- HfSiGe2O8 (Pmmm): r2SCAN+rVV10 hole mass (harmonic mean over directions) 1.796 m_e